GGA-PBE run on HfNbCN (P4/mmm) finished: cell length a = 3.184 Å, lattice parameter c = 4.552 Å, density = 10.70 g/cm^3, mean NN distance = 2.251 Å, smallest interatomic separation = 2.251 Å
MACE-MPA-0 (machine-learned potential) run on Pb6S5Se (P-3m1) finished: incompressibility = 49 GPa
revPBE run on L11 NiCu (R-3m), (10-10) surface, 6.4 Å film finished: DOS within ~0.2 eV of EF = 1.224 states/eV per atom
GGA-PBE run on Cd4Zn3HgSe8 (Cm) finished: formation energy = -0.6 eV/atom